When Zn₂CdSe₂Te [#36] is calculated with GGA-PBEsol, the transverse sound velocity v_t of the polycrystalline aggregate is 1.948 km/s and the Θ_D (elastic) is 219.9 K.